Calculated properties

According to r2SCAN+rVV10, SrCp2 adsorbed on bare Cu(111) (molecular adsorption, coverage 1.14 nm⁻²) has a surface deformation energy of 0.14 eV, a ΔE$_{def}$ of the adsorbate of 0.41 eV, an interaction energy between the distorted adsorbate and distorted surface of -1.94 eV and a nonlocal dispersion contribution to the adsorption energy of -0.73 eV. According to scalar-relativistic r2SCAN, an isolated pair of neutral Tl and Bi atoms (lowest electronic state found) has an energy of the next electron configuration found above the lowest at 2.2 Å separation of 0.04 eV, an energy of the next electron configuration found above the lowest at 2.4 Å separation of 0.55 eV and an energy of the next electron configuration found above the lowest at 2.6 Å separation of 0.20 eV. According to DFT (LDA), Si-substituted Hf$_{0.5}$Zr$_{0.5}$O$_{2}$ with the tetragonal P42/nmc structure and an Si cation fraction of 6.25% (epitaxial constraint: polar phase (001), biaxial strain -1%, orientation of lowest energy for this phase, 1 SQS, Hf$_{15}$Zr$_{15}$Si$_{2}$O$_{64}$) (remark: not checked against measurements; the tetragonal cell is distorted, and is tetragonal only on average) has a theoretical bandgap (counting any defect levels) of 4.22 eV. According to r2SCAN on HSE06 geometries, Si on In's site next to interstitial O in bixbyite In2O3 (Ia-3) (charge 0, spin 1/2, on the In site with 6 O at a mean 2.19 Å, about C1 symmetry, nucleus: In with 7 O at 2.09 to 2.47 Å, 2.09 Å from the atom with the most spin) (remark: this charge is never the stable one) has a NQCC of ¹¹⁵In of 206 MHz and a ∫(ρ↑ − ρ↓) dV over the atom's Voronoi cell of -0.005 electrons. According to rev-vdW-DF2, the dissociation of adsorbed Ru(PF$_{3}$) into adsorbed Ru and adsorbed PF$_{3}$ on the Ru(0001) surface at an initial oxygen coverage of 9.8 atoms/nm² (simulation cell of 1.02 nm² in the surface plane) (remark: this method missed its lab check on clean surfaces' barriers; the layer rearranges into a higher form than its reference, and a lower one may exist; the barrier may be too high, as the path starts above the reactants' lowest state; the saddle has no imaginary mode on a rigid slab) has a reverse activation barrier from the separately adsorbed products of 1.13 eV. According to r2SCAN+rVV10, HNEtMe adsorbed on bare NiAl(110) (molecular adsorption, coverage 1.08 nm⁻²) (remark: this method missed its lab check) has a binding energy to the surface (negative if bound) of -1.21 eV. At the a collision-limit estimate on PBE0-D3(BJ) level, the gas-phase reaction ScCp2(OH) → ScCp2 + OH (remark: not checked against measurements) shows a log10 of an upper bound on the high-pressure rate constant in s⁻¹ at 200 °C of -33.8, a log10 of an upper bound on the high-pressure rate constant in s⁻¹ at 300 °C of -24.8 and a log10 of an upper bound on the high-pressure rate constant in s⁻¹ at 400 °C of -18.6. According to DFT (r2SCAN), an O atom (bonded to 1 In and 2 Ga; 2.57 Å from the defect) at an O vacancy holding one H (charge -1; as H on metal; the missing O was bonded to 1 In, 1 Ga and 2 Zn; nearest metals Ga at 1.7 Å, Zn at 2.0 Å, Zn at 2.4 Å, In at 3.1 Å and Ga at 3.2 Å) in amorphous InGaZnO4 (remark: such values missed their lab check; a learned potential made the glass; it may ionize in a larger cell; metals trap two of the electrons, and in HSE06 such forms are almost never as stable as charge +1) has a ¹⁷O QCC (C_Q) of 4.23 MHz and an electric field gradient asymmetry parameter of 0.55.